Simulation summary

With DFT-PBEsol, we obtain for the (0 0 1) Cu4 Y1 surface in I4/mmm, No. 139 (slab thickness = 6.7 Å) a surface energy γ of 1.32 J/m².